Calculated properties

At the RPBE on r2SCAN+rVV10 geometries level, an MFM capacitor at V = 0 (film: Pca21 ZrO2 (001), both electrodes: W (110)) (8 cation planes thick, bcc W strained to fit the film, abrupt single-domain model, polarization counted from cubic fluorite, with 1/2 O removed and 1/2 F added for each outermost cation at its top interface, polarized away from the top interface) (remark: not checked against measurements) shows an n-type Schottky barrier shift at the top interface with respect to the stoichiometric case of -0.17 eV.